According to r2SCAN+rVV10, an Au(111)/V2C(111) (ζ-Fe2N type) stack has an ideal work of separation (W_sep) of 2.83 J m⁻², an interfacial work of adhesion (bounded above by 2γ of the metal) of 2.45 J m⁻², a contact angle (CA) of 0 ° and an interfacial separation of 1.55 angstrom.
According to r2SCAN+rVV10, a RuAl(110)/Si-terminated W5Si3(110) (W5Si3 type) stack has an interfacial separation of 1.75 angstrom.